According to RPBE ΔSCF on r2SCAN+rVV10 geometries, a surface Ni atom (bonded to H and 4 Si, and to Si of the adsorbate; 0.2 Å above the adsorbate-free surface's top heavy atom) beside intact adsorbed SiH2(NEt2)2 on bare NiSi(010), in the setting Pnma, whose b is the shortest axis (coverage 0.44 per nm²) (remark: its lab check passed, but had no case like this; the thin slab distorts; the surface is metastable, as it has a lower form) has a ΔEB(Ni 2p3/2) relative to the substrate line of 0.01 eV.